Calculated properties

r2SCAN on HSE06 geometries run on baddeleyite-type hafnia, Nb_Hf–Al_Hf complex, charge -1, spin 1/2, about C1 symmetry, nucleus: O with 1 Nb at 2.03 Å and 2 Hf at 2.08 to 2.10 Å, 2.03 Å from the atom with the most spin (remark: in a test radical the isotropic part was over 25% off the all-electron value) finished: isotropic ¹⁷O HFCC = -0.31 MHz, A_dip(¹⁷O) (A∥ = A_iso + 2A_dip) = -4.47 MHz
PBEsol on HSE06 geometries run on theta-aluminum oxide, V_Al–N_O complex, charge -3, spin 1/2, on the Al site with 4 O at a mean 1.77 Å and the O site with 3 Al at a mean 1.83 Å, about Cs symmetry, nucleus: O with 4 Al at 1.78 to 2.06 Å, 2.56 Å from the atom with the most spin finished: isotropic ¹⁷O HFCC = -11.2 MHz, A_dip(¹⁷O) (A∥ = A_iso + 2A_dip) = -3.78 MHz, quadrupolar coupling constant χ of oxygen-17 = -0.94 MHz, Voronoi spin population of the atom = 0.022 electrons